Computed values

| formula | functional | film–substrate separation [Å] |
|---|---|---|
| Ir (001)/orthorhombic perovskite-type LaInO3 (010) | r2SCAN+rVV10 | 1.87 |